Calculated properties

- GeSi3O8 in C2/m, neutral Ge-on-Si antisite (site 2 of 2), 36-atom cell, from the pure elements: PBE+D3(BJ) (remark: doubtful: it includes the strain energy of another functional's geometry) E_form 3.42 eV
- rhombohedral AlIn3O6 in R3, V(Al)⁰, supercell size: 40 atoms, reference: pure elements: PET-OMat-S+D3(BJ) (machine-learned potential) E_form 12.43 eV
- rhombohedral AlIn2ScO6 in R3, Li(i)⁰, supercell size: 40 atoms, reference: pure elements: revPBE (remark: doubtful: it includes the strain energy of another functional's geometry) E_form 0.57 eV
- hexagonal Nb4TaN5 in P-6m2, V(Ta)⁰, supercell size: 40 atoms, reference: pure elements: DFT (PBEsol) E_form 3.92 eV
- hexagonal NbMoTe4 in P-6m2, V(Nb)⁰, supercell size: 24 atoms, reference: pure elements: MACE-MPA-0 (machine-learned potential) (remark: doubtful: it includes the strain energy of another functional's geometry) E_form 2.61 eV
- 3C-SiC, H(i)⁰, supercell of 54 atoms, under carbon-rich conditions: DFT-LDA (remark: doubtful: it includes the strain energy of another functional's geometry) E_form 2.14 eV
- rhombohedral PtLiF6 in R-3, Li(i)⁰, supercell size: 32 atoms, reference: pure elements: DFT (PBEsol) E_form -5.24 eV
- orthorhombic IrRuW2O8 in Cmm2, Ir(W)⁰ (site 2 of 2), supercell size: 24 atoms, reference: pure elements: AM05 (remark: doubtful: it includes the strain energy of another functional's geometry) E_form 3.33 eV
- trigonal Al3CuPt in P3m1, Pt(i)⁰, supercell size: 30 atoms, reference: pure elements: DFT-LDA (remark: doubtful: it includes the strain energy of another functional's geometry) E_form -1.82 eV
- rhombohedral TiNb2HfSi4 in R3m, V(Nb)⁰ (site 1 of 2), supercell size: 32 atoms, reference: pure elements: LAK (remark: doubtful: it includes the strain energy of another functional's geometry) E_form 2.23 eV
- rhombohedral Al2Zr5C3 in R-3m, V(C)⁰ (site 2 of 2), supercell size: 30 atoms, reference: pure elements: PET-OMat-S (machine-learned potential) E_form 2.84 eV
- rhombohedral Al2YLaO6 in R32, V(O)⁰ (6-fold site), supercell size: 40 atoms, reference: pure elements: MACE-MPA-0+D3(BJ) (machine-learned potential) E_form 6.52 eV
- trigonal NbTaN in P3m1, C(i)⁰, supercell size: 27 atoms, reference: pure elements: DFT (PBE) (remark: doubtful: it includes the strain energy of another functional's geometry) E_form 0.11 eV
- monoclinic Ni4ZrSrP4 in C2/m, O(i)⁰, supercell size: 30 atoms, reference: pure elements: DFT (PBEsol) E_form -0.75 eV
- orthorhombic SiSe2 in Ibam, V(Si)⁰, supercell of 36 atoms, under silicon-rich conditions: PBE+D3(BJ) E_form 3.53 eV
- cubic Cu in Fm-3m, Cu(i)⁰, supercell size: 27 atoms, reference: pure elements: MACE-MPA-0 (machine-learned potential) E_form 4.05 eV
- tetragonal NbHfC2 in P4/mmm, V(C)⁰ (next to 4 Hf and 2 Nb), supercell size: 32 atoms, reference: pure elements: DFT (PBEsol) E_form 1.04 eV
- TiMoC2 in R-3m, neutral C vacancy, 28-atom cell, from the pure elements: r2SCAN meta-GGA E_form -0.11 eV
- monoclinic SiGe2N4 in P21/m, V(Si)⁰, supercell size: 28 atoms, reference: pure elements: SevenNet-l3i5 (machine-learned potential) E_form 11.15 eV
- triclinic Ga5In2As7 in P1, V(As)⁰ (site 7 of 7), supercell size: 28 atoms, reference: pure elements: DFT (PBE) E_form 3.03 eV
- orthorhombic TiSrO3 in Amm2, V(O)⁰ (site 1 of 2), supercell size: 40 atoms, reference: pure elements: SevenNet-l3i5 (machine-learned potential) E_form 4.93 eV
- trigonal SnZrS3Se in P3m1, V(S)⁰ (site 2 of 3), supercell size: 24 atoms, reference: pure elements: DFT-LDA (remark: doubtful: it includes the strain energy of another functional's geometry) E_form 4.02 eV
- YGa2 in P6/mmm, neutral Ga-on-Y antisite, 24-atom cell, Ga-rich: r2SCAN meta-GGA E_form 1.66 eV
- spinel In2CdO4 in Fd-3m, V(O)⁰, supercell size: 28 atoms, reference: pure elements: PBE+D3(BJ) (remark: doubtful: it includes the strain energy of another functional's geometry) E_form 3.67 eV